Simulation summary

Cs3Tl2InO6 in C2/m | DSH | calculated smallest direct gap 3.466 eV
TaW3Mo2 in Cmm2 | hybrid DFT (HSE06) | density of states within about 0.2 eV of the Fermi energy 0.340 states/eV per atom
YNi2GeAs in I4mm, on the lattice of YNi2GeP | DFT (r2SCAN) | density of states within about 0.2 eV of the Fermi energy 0.414 states/eV per atom
MgBiSbF12 in P1 | r2SCAN+D3(BJ) | softest optical mode frequency at q = 0 (negative if unstable) 73.56 cm⁻¹
ScInAl2N4 in R3m, under biaxial strain of +0.5% in the (0001) plane | GAM | energy relative to the unstrained structure 0.565 meV/atom | mean in-plane stress σ∥ (positive = tensile) 2.274 GPa
Pd4CuAl3 in P4/mmm | DFT (PBEsol) (remark: without LO-TO splitting) | ω_max(Γ) 316 cm⁻¹
TaPt2SSe5 in P3m1, +1.6% biaxial strain in the (0001) plane, other dimensions held | r2SCAN+D3(BJ) (remark: without LO-TO splitting) | ω_max(Γ) 320 cm⁻¹
La4Hf in R-3m, at 2 GPa | HISS | density of states within about 0.2 eV of the Fermi energy 1.130 states/eV per atom
Sr2AuSb in P4/mmm | DFT (PBEsol) | density of states within about 0.2 eV of the Fermi energy 0.300 states/eV per atom | ⟨vF⟩ 6.488 10⁵ m/s | G_Hill 22.58 GPa | Hill-averaged Young's modulus 57.50 GPa | relative energy vs. the Fm-3m polymorph 76.74 meV/atom | Poisson's ratio from the Hill-averaged bulk and shear moduli 0.273
In4Ga2As3Sb3 in P3m1, -1% uniaxial strain along [1-100] | DFT (r2SCAN) | mean lateral strain ε_lat 0.258 %
Hf3Ti2In in Cmmm, under 3 GPa | r2SCAN+D3(BJ) | calculated energy band gap 0.00 eV
TaNbWMo in I4/mmm, under biaxial strain of -1% in the (001) plane | DFT (PBEsol) | softest optical mode frequency at q = 0 (negative if unstable) 124.6 cm⁻¹
Al3P2As in C222 | PET-OMat-S (machine-learned potential) (remark: without LO-TO splitting) | ω_max(Γ) 431 cm⁻¹
CoNi2Ga in P4/mmm, -2% uniaxial strain along [001] | DFT (PBEsol) | softest optical mode frequency at q = 0 (negative if unstable) 171.3 cm⁻¹
AlBAs2 in R3m, under 20 GPa | DFT (PBEsol) | volume per atom 15.3 Å3/atom
ZrSe in P4/nmm | hybrid DFT (HSE06) | volume per atom 20.4 Å3/atom
WC-type RuB | DFT (PBEsol) | ab-plane ρ × λ 8.096 10⁻¹⁶ Ω m² | c-axis resistivity scaling figure of merit (ρ0λ) 24.86 10⁻¹⁶ Ω m²
MgCd3S2Te2 in Amm2 | HSE12 | CBM effective mass 0.17 m₀
Hf2ZrC3 in I4/mmm | BEEF-vdW | calculated energy band gap 0.00 eV
Mg2MnHgTe4 in P3m1 | r2SCAN+rVV10 (remark: not the ground state) | net spin moment 0.62 μB/atom
Ni2PdSi2 in P4/mbm | DFT (PBEsol) | heat of formation -0.61 eV per atom
MgZnC4N4S4 in I-4 | TM (remark: doubtful: it relaxed to a cell whose proportions differ from the given one's by over 8%) | heat of formation -0.14 eV per atom
PtCd3 in P4/mmm, on the lattice of PtAu3 | DFT (r2SCAN) | calculated energy band gap 0.00 eV
NaRhS2 in P-3m1, +2% uniaxial strain along [11-20] | DFT (PBEsol) | volume per atom 17.7 Å3/atom
RuRh4Al5 in P4/mmm | DFT (PBEsol) | elastic modulus C33 374.7 GPa | elastic modulus C44 119.8 GPa | Poisson's ratio from the Hill-averaged bulk and shear moduli 0.264 | longitudinal sound speed in the polycrystalline material 6.749 km s⁻¹ | S-wave velocity of the polycrystalline material 3.821 km s⁻¹ | elastic-constant Debye temperature TD 536.3 K
HfZr3F8 in R3m | rVV10 | softest optical mode frequency at q = 0 (negative if unstable) 132.2 cm⁻¹
ScPt2Zn2Ga2 in R-3m | DFT (PBEsol) | softest optical mode frequency at q = 0 (negative if unstable) 70.36 cm⁻¹ | phonon-limited basal-plane resistivity at 300 K 12.50 μΩ·cm | phonon-limited resistivity along the c axis at 300 K 51.83 μΩ·cm | EPC constant λ 0.438 | electron mean free path at 300 K 7.818 nm
Sn3SiGe4 in Pmm2, at 6 GPa | DFT (PBEsol) | calculated energy band gap 0.00 eV
SrLaYAg in P4mm, lattice fixed to that of CaLaYAg | DFT (PBEsol) | mean NN distance 3.199 Å | Sr-site bond length averaged over the 13 nearest neighbours 3.604 Å
PdSn4 in Ccce | r2SCAN+D3(BJ)+SOC | density of states within about 0.2 eV of the Fermi energy 0.322 states/eV per atom
BaScLiSSe2 in Cmcm, under biaxial strain of +2% in the (100) plane | hybrid DFT (HSE06) | volume per atom 24.0 Å3/atom
Al2CO in R-3m, under biaxial strain of +2.25% in the (10-10) plane | DFT (LDA) | calculated smallest direct gap 0.379 eV